HfZnGe2 [P4/nmm, #129]; DFT-r2SCAN; cell volume per atom: 16.9 Å³/atom
Sc2AgZn16 [R3m, #160]; DFT-r2SCAN; volume-normalized absorption cross section of a small nanosphere in water (400–700 nm): 10 μm²/μm³; volume-normalized absorption cross section of a small nanosphere in water (700–1350 nm): 5.2 μm²/μm³
Pt2AuGe4 [C2/m, #12]; DFT-r2SCAN; cell volume per atom: 18.5 Å³/atom
La3CuGaSe7 [P63, #173]; r2SCAN+rVV10; D(E_F): 0.47 per eV per atom
Ga2TeSeS [Cc]; r2SCAN+rVV10; K/G: 1.50; longitudinal sound velocity: 3.66 km s⁻¹; transverse elastic wave velocity v_t: 2.17 km s⁻¹; mean acoustic wave velocity: 2.41 km s⁻¹; θ_D: 242 K; lower limit of lattice thermal conductivity: 0.51 W m⁻¹ K⁻¹
K3(B12H12)Br [R-3m, #166]; DFT-r2SCAN; average Bader volume per K atom: 22.2 Å³; average Bader volume per B atom: 6.7 Å³; average Bader volume per H atom: 10.7 Å³; average Bader volume per Br atom: 43.2 Å³
NbNi9As2 [P4/mmm, #123]; DFT-r2SCAN; average net Bader charge per Nb atom: 1.29 e; average net Bader charge per Ni atom: -0.09 e; average net Bader charge per As atom: -0.25 e
Pd8AlSb2 [Immm, #71]; DFT-r2SCAN; main component V_zz of the EFG tensor at Al: 1.03 ×10²¹ V/m²; EFG asymmetry (Al): 0.53; absolute value of the nuclear quadrupole coupling constant of aluminum: 3.64 MHz; highest NQR transition frequency for Al: 1.04 MHz; main component V_zz of the EFG tensor at Sb: -3.54 ×10²¹ V/m²; EFG asymmetry (Sb): 0.40
stibiopalladinite (Pd5Sb2); DFT-r2SCAN; formation energy per atom: -0.45 eV atom⁻¹
AgCdFeF6 [P42nm, #102]; r2SCAN+U; F 2p PDOS per atom integrated over occupied states: 5.7; occupied F 2p band center relative to the valence band maximum: -4.17 eV
NH4V(HPO3)2 [Cmc21, #36]; r2SCAN+U+rVV10; average Bader volume per N atom: 14.2 Å³; average Bader volume per H atom: 4.6 Å³; average Bader volume per V atom: 7.9 Å³; average Bader volume per P atom: 3.6 Å³; average Bader volume per O atom: 15.4 Å³
2H-AgCoO2 [P63/mmc, #194]; r2SCAN+U; conduction-band effective mass parallel to the ab plane: 0.73 m0; electron effective mass along c: 0.63 m0